First-principles data

Task: estimate the r2SCAN-D4/SMD//B3LYP-D4 result for Si-Si bond cleavage in SiH(OH)₂-SiH₃ (a cluster model of silicon) by HF in aqueous solution (with 3 extra explicit water molecules and 1 M etchant, via an associative route) (remark: this method missed its lab check).
Answer: Gibbs energy change ΔG for forming the prereaction complex from the separated reactants at 25 °C 14.3 kJ mol⁻¹, G_rel of the Si–F bond-forming, H-transfer transition state TS1 (25 °C, zero at separated reactants) 46.4 kJ mol⁻¹, G_rel of the intermediate (adduct, 25 °C, separated reactants as reference) 39.8 kJ mol⁻¹, Gibbs free energy of TS2 (Si–Si cleavage with 3 H transfers) relative to the separated reactants at 25 °C 64.4 kJ mol⁻¹ and free energy of the product complex with respect to the isolated reactants at 25 °C -114.2 kJ mol⁻¹

Q: What does ωB97M-V//PBE0-D3(BJ) give for the gas-phase reaction MoPhF5 → MoF5 + Ph (remark: not checked against measurements)?
A: The bond-breaking enthalpy at 298 K is 131.2 kJ mol⁻¹, the ΔG (298 K, 1 bar) is 74 kJ mol⁻¹, the ΔG (500 K, 1 bar) is 35 kJ mol⁻¹ and the ΔG (700 K, 1 bar) is -3 kJ mol⁻¹.

Task: estimate the r2SCAN+rVV10 result for Pbca-HfO₂ (antipolar orthorhombic polymorph) (in-plane cell vectors of the polar phase's (111) plane scaled by +1% biaxial strain, own orientation of lowest energy) (remark: not checked against measurements).
Answer: relative energy with respect to the ferroelectric Pca2_1 film -14.5 meV per formula unit

Task: estimate the RPBE on rescaled r2SCAN geometries result for a freestanding NW (wire axis ∥ [111], D = 0.48 nm) of cubic TiN (Fm3̄m) (longitudinal transport at 300 K, one 14-atom Ti₇N₇ unit per period) (remark: not checked against measurements).
Answer: ballistic conductance for a Fermi level shift of -0.2 eV 1.28 G₀, ballistic conductance for a Fermi level shift of -0.1 eV 1.14 G₀, ballistic conductance for a Fermi level shift of +0.1 eV 1.01 G₀ and ballistic conductance for a Fermi level shift of +0.2 eV 0.508 G₀

Task: estimate the RPBE result for the (3 3 10)[1-10] symmetric tilt grain boundary in C11b MoSi2 (remark: not checked against measurements).
Answer: work of separation (W_sep) 2.81 J m⁻²

Q: What does PBEsol give for antipolar orthorhombic Pbca ZrO₂ with an yttrium cation fraction of 6.25% and a compensating oxygen-vacancy concentration of 1.56% of O sites (coherent with the (111) plane of the polar phase at +1% biaxial strain, in its own most stable orientation, one SQS supercell (Zr₃₀Y₂O₆₃)) (remark: not checked against measurements)?
A: The relative energy with respect to the ferroelectric Pca2_1 film is -5.0 meV per formula unit.

Q: What does r2SCAN give for C16 Zr₂Rh (at the r2SCAN equilibrium geometry) (remark: the lattice has imaginary phonons at 295 K in one or more functionals)?
A: The specific Sharvin conductance, (001) plane is 0.616 ×10¹⁵ S/m², the specific Sharvin conductance, (100) plane is 0.707 ×10¹⁵ S/m², the specific Sharvin conductance, (110) plane is 0.698 ×10¹⁵ S/m², the specific Sharvin conductance, (101) plane is 0.681 ×10¹⁵ S/m² and the specific Sharvin conductance, (111) plane is 0.699 ×10¹⁵ S/m².

Task: estimate the scalar-relativistic r2SCAN result for an isolated pair of neutral Sc and Cr atoms (lowest electronic state found, positive if the Cr end is positive).
Answer: dipole moment μ at an interatomic distance of 1.8 Å -2.29 D and dipole moment μ at an interatomic distance of 2 Å -1.77 D

Q: What does ωB97M-V//ωB97X-D3(BJ) give for the gas-phase ligand-exchange reaction RhCl(CO)₂ + Al(CH₃)₃ → Rh(CH₃)(CO)₂ + Al(CH₃)₂Cl (remark: not checked against measurements)?
A: The Δ_rH(298 K) is -34.1 kJ mol⁻¹, the free enthalpy of reaction Δ_rG at 100 °C and 1 bar is -37.9 kJ mol⁻¹, the free enthalpy of reaction Δ_rG at 200 °C and 1 bar is -38.9 kJ mol⁻¹, the free enthalpy of reaction Δ_rG at 300 °C and 1 bar is -40.0 kJ mol⁻¹ and the free enthalpy of reaction Δ_rG at 400 °C and 1 bar is -41.1 kJ mol⁻¹.

Task: estimate the RPBE//r2SCAN+rVV10 result for the reaction Cl(g) → Cl(surface) on initially bare Pt(110), after adsorbing 13.8 Cl per nm² (0.87 nm² cell) (remark: r2SCAN+rVV10 missed its lab check; a rebuilt layer, which a real surface needn't reach; its electronic state is in doubt; r2SCAN+rVV10's magnetism here may be an artefact).
Answer: ΔE_r averaged over coverage from 0 to this value -2.11 eV

Task: estimate the PBE0-D3(BJ)//ωB97X-D3(BJ) result for an intermediate of the gas-phase ligand exchange ScCp2Cl + BH3 → ScHCp2 + BH2Cl (singlet, with both the old and the new bonds) (remark: not checked against measurements).
Answer: relative enthalpy at 298 K (vs. separated reactants) -120.6 kJ mol⁻¹

Task: estimate the ωB97M-V/SMD//B3LYP-D4 with no outer waters result for aqueous [TeCl(OH)3(H2O)2] (distorted octahedral, singlet).
Answer: Wiberg bond index (WBI) between Te and Cl 0.33, minimum tellurium–hydroxide Wiberg bond index 0.68, max Wiberg BO for Te–hydroxo bonds 0.73 and tellurium–water Wiberg bond order (WBO) 0.09

Task: estimate the PBE0-D3(BJ)//ωB97X-D3(BJ) result for the gas-phase dissociation Nb(NMe2)4 → Nb(NMe2)3 + NMe2 (remark: not checked against measurements).
Answer: bond cleavage energy at 0 K 3.45 eV

Q: What does rev-vdW-DF2//r2SCAN+rVV10 give for the reaction O-H* + Ru(EtCp)2 → O-Ru(EtCp)* + EtCpH (Ru(EtCp)2 = bis(ethylcyclopentadienyl)ruthenium) at a full inhibitor layer of ethanol (bound by EtOH + OH* → C2H5O* + H2O; 4.7 per nm²), less one molecule per cell, on a-Ta₂O₅ slab with 4.7 surface OH per nm² (in-plane cell area 1.27 nm²) (remark: not checked against measurements; one patch of a glass that a learned potential made; the slab has a lower form)?
A: The energy change of reaction from isolated reactants to adsorbed products is 0.72 eV and the ΔE_rxn (separated reactants → separated products) is 1.34 eV.

Task: estimate the r2SCAN+rVV10 result for the CH₄/CoSi₂(111) adsorption system, bare substrate with Si-Co-Si trilayer termination (associative (non-dissociative) adsorption at 0.91 nm⁻²).
Answer: nearest nonbonded approach of adsorbate C to surface Si 3.84 Å and largest adsorption-induced change in C-H bond length 0.002 Å

Q: What does HSE06 + one-dimensional multiphonon theory give for As on Si's site in beta-Si3N4 (P63/m) (net spin 0 μB at charge -1 and 1 μB at charge -2) (remark: it has rearranged away from the named sites; one charge is never the lowest (negative U); the carrier changes its orbital on the way; from an extrapolated curve; depends on where the coupling is taken; such values missed their lab check badly, and real capture can be far faster)?
A: The σ_n (direct multiphonon, 300 K, q = -1) is 1e-19 cm², the σ_n (direct multiphonon, 150 K, q = -1) is 4.9e-21 cm², the σ_n (direct multiphonon, 450 K, q = -1) is 4.8e-19 cm², the direct multiphonon electron capture coefficient at 300 K for the defect in charge state -1 is 1.4e-12 cm³/s and the local Arrhenius activation energy of the electron-capture cross-section σ_n at about 300 K, trap charge -1 before capture is 0.11 eV.